With PET-OMat-S (machine-learned potential), we obtain for $\mathrm{Mg_{In}}$ in La$_3$RuIn (R3c) (1 in 6) a substitution energy of 0.99 eV.

Calculations on neutral $\mathrm{O_{i}}$ in SrMnAsO$_6$ (P312) (27-atom cell, from the pure elements) with GGA-PBEsol (remark: doubtful: the cell isn't fully relaxed) yield a formation energy of 1.10 eV.